PBEsol on HSE06 geometries gives a substitutional Cu impurity at the Si site in alpha-quartz silica [P3<sub>2</sub>21] (charge 0, spin 3/2, about C2 symmetry, nucleus: Cu with 4 O at 1.78 to 1.79 Å, part of the defect and with the most spin) (remark: not checked against measurements) a quadrupole coupling eQVzz/h of ⁶³Cu of 3.80 MHz.